compound  symmetry  case  theory  remark  result  experimental value
Ba3TiMoO8  R3m  -  DFT-HSE06  -  calculated band gap 4.22 eV  -
ScInN2  C2/m  (010) surface, 6.5 Å film  vdW-DF-cx  -  calculated band gap 0.34 eV  -
normal spinel Mg2SnO4  -  -  DFT-PBEsol  -  calculated widest gap near the Fermi level 1.982 eV; calculated gap between filled and empty levels 1.982 eV  -
O6 Si2 Sn1  C2  -  MACE-MPA-0 (machine-learned potential)  -  energy of formation -2.47 eV/atom  -
B3N2P  Cm  neutral B vacancy (site 1 of 6), 36-atom cell, from the pure elements  MACE-MPA-0 (machine-learned potential)  doubtful: it relaxed to a cell whose proportions differ from the given one's by over 8%  defect formation energy -0.32 eV  -
In4 Te3  R-3m  point defect Pb_In (next to 6 Te), 1 in 16  DFT (LDA)  -  substitution energy -0.05 eV  -
Cu1 Ge1 La3 Se7  P63  neutral point defect Ge_Se (site 2 of 3), 24-atom cell  DFT-HSE06  doubtful: the moment doesn't fit the electron count, so bands are partly filled on this k-mesh  calculated widest gap near the Fermi level 0.378 eV; calculated gap between filled and empty levels 0.000 eV; net spin moment of the cell 1 μB; largest spin moment on one atom 0.259 μB  undoped Cu1 Ge1 La3 Se7 (hexagonal, P63): band gap 2.0 eV (approximate value)
3R-MoS2  -  sheet, 5 layers  RPBE  doubtful  electron affinity 4.09 eV  MoS2 (P63/mmc): electron affinity 4 eV
As1 Fe1 Na1  P4/nmm  -  DFT-r2SCAN  -  density of states within about 0.2 eV of the Fermi level 0.459 states/eV per atom  -
As1 Cu3 Se4  Fmm2  -  DFT-PBEsol  -  density of states within about 0.4 eV of the Fermi level 0.392 states/eV per atom  -
LiPS3  C2/m  (110) surface, 16.9 Å film  DFT-PBE  -  calculated band gap 1.97 eV  -
Si6 V1 W2(001) surface  Immm  4.8 Å film  DFT-r2SCAN  -  density of states within about 0.2 eV of the Fermi level 0.849 states/eV per atom  -
Co1 Cu6 Pt1  P4/mmm  -  BLYP  doubtful  density of states within about 0.4 eV of the Fermi level 0.699 states/eV per atom; spin polarisation near the Fermi level -52.13 %  -
InGaTe5  I-4  (100) surface, 7.9 Å film  PET-OMat-S (machine-learned potential)  -  surface energy 0.13 J/m2  -
Ni5 Pt3 Si4  P3m1  -  DFT-PBEsol  -  energy of formation -0.57 eV/atom  -
AlGa3Sb4  P-43m  Cd substituting for Ga, 1 in 12  DFT-r2SCAN  -  lattice constant a 6.167 Å; mean distance from the doped site to its 4 nearest neighbours 2.768 Å; change in volume per atom 0.935 %  -
MnP-type WP  -  -  vdW-DF-C09  -  density of states within about 0.2 eV of the Fermi level 0.387 states/eV per atom  -
N1 Nb1  -  (10-10) film, about 8 Å thick, with Ta for the outermost Nb  DFT (LDA)  -  work function 4.20 eV  -
Ag1 Br8 In2 Rb1  P-1  -  r2SCAN+D3(BJ)  doubtful: it includes the strain energy of another functional's geometry  energy of mixing from RbInBr4 and AgInBr4 in the P21/c structure 4.804 meV/atom  -
Ga2 In1 Sc1 Se6  P-3m1  neutral point defect V_Se (next to 1 Ga and 3 In), 40-atom cell  DFT (LDA)  -  density of states within about 0.4 eV of the Fermi level 0.300 states/eV per atom  -
Nb7MoN8  Pmm2  neutral Nb vacancy (site 2 of 5), 32-atom cell  DFT-PBEsol  -  density of states within about 0.4 eV of the Fermi level 0.291 states/eV per atom  -
CoNiAl2  P4/mmm  (110) surface, 6.0 Å film  DFT-PBEsol  -  work function 4.87 eV  -
Co1 Ni1 Si6 Ti1  P3m1  neutral point defect V_Si (next to 3 Co, 1 Ni and 6 Si), 36-atom cell  DFT-PBE  -  density of states within about 0.4 eV of the Fermi level 0.357 states/eV per atom  -
Hf3S5Se  P3m1  neutral Hf vacancy (site 2 of 3), 36-atom cell, from the pure elements  DFT (LDA)  doubtful: it includes the strain energy of another functional's geometry  defect formation energy 9.34 eV  -